Within r²SCAN+rVV10//rev-vdW-DF2, the reaction MoO2Br2* + B* → MoO2Br* + BBr* on Mo(110) (remark: the same calculation in rev-vdW-DF2 missed its lab check) is found to have an activation energy relative to the separately adsorbed reactants of 1.10 eV.
Within r²SCAN+rVV10, aniline adsorbed on Si0.5Ge0.5(100)-(2×1), with one H on each dimer atom (non-dissociative adsorption, θ = 0.82 nm⁻²) (remark: not checked against measurements; one random arrangement of the alloy) is found to have an electronic adsorption energy ΔE_ads, exothermic negative of -0.40 eV.